crystal & symmetry & theory & DOS near E$_F$ (about ±0.2 eV) [states/eV per atom] & Voigt–Reuss–Hill shear modulus [GPa] & E$_{Hill}$ [GPa] & stiffness matrix element C11 [GPa] & stiffness matrix element C12 [GPa] & stiffness matrix element C13 [GPa] \\
\hline
hexagonal Ni$_2$B & No. 189 & PBEsol & 0.652 & 81.12 & 221.7 & 356.8 & 247.2 & 246.4 \\